Computed values

formula & symmetry & case & method & result \\
\hline
SnHfSeS$_{3}$ & - & ultrathin sheet, uniaxially strained in-plane by -1.6%, normal to a shortest lattice vector & PBE & unit-cell edge length a 7.412 Å; length of lattice vector b 12.84 Å; mean NN distance 2.586 Å; thickness excluding van der Waals radii 3.295 Å; minimum first-shell coordination distance d$_{min}$ of Sn 2.582 Å; longest Sn bond length in the first coordination shell 2.686 Å \\
SnGeSi2O8 & Pmmm & - & PBE & unit-cell edge length a 2.886 Å; length of lattice vector b 6.297 Å; cell parameter along the c axis 6.374 Å; D$_{calc}$ 5.383 g/cm^3; mean NN distance 1.847 Å \\